PBE gives a sheet of Hf2S2SeTe (+1.2% biaxial strain in its plane) an EA of 4.8 eV.
In the lab, NaNbO3 (Pbcm) shows a bulk modulus of 157.5 GPa (298 K). PBE+D3(BJ)-ATM predicts that NaNbO3 (R3c) has a bulk elastic modulus of 113 GPa.